DFT results

[HISS] V_O near the amorphous-Al2O3/ZnO(11-20) interface, 0.6 Å into the ZnO from interface 2, at a site bonded to 1 Al + 3 Zn (remark: one site in one model; the same calculation in HSE06 missed its lab check): ε(+2/0) − E_VBM, ZnO = 3.16 eV